When the gas-phase dissociative ionization e⁻ + Ge(SiH3)4 → Ge(SiH3)3 + SiH3⁺ + 2 e⁻ is calculated with CCSD(T)//ωB97X-D3(BJ) (remark: not checked against measurements), the thermochemical threshold E_th(0 K) is 11.09 eV.
When the P interstitial in triclinic HfZrO4 (HZO) in P-1 (alloy with ordered site occupancies) is calculated with DD-RSH-CAM (remark: a lower state may be missing; this method missed its lab check), the transition level ε(3+/+) measured from the VBM is 4.41 eV, the transition level ε(3+/+) measured down from the CBM is 2.11 eV, the transition level ε(+/−) measured from the VBM is 4.92 eV, the transition level ε(+/−) measured down from the CBM is 1.60 eV, the transition level ε(−/3−) measured from the VBM is 5.22 eV and the transition level ε(−/3−) measured down from the CBM is 1.30 eV.
When NH3* + O* → NH2* + OH* on Ru(0001) predosed to 11.8 O per nm² (lateral cell area: 1.02 nm²) is calculated with RPBE//rev-vdW-DF2 (remark: not checked against measurements), the ΔE_r (each adsorbed species calculated separately) is 0.99 eV.
When an O atom (bonded to 4 Zn at 1.93 to 2.05 Å) (the lower in coupling of 2 such) in a-Ga-Zn-O (cation ratio Ga:Zn = 1:5) (pristine structure from quench run 2) is calculated with LAK on r2SCAN geometries (remark: such values missed their lab check; a learned potential made the glass), the nuclear quadrupole coupling constant C_Q of ¹⁷O is -2.61 MHz.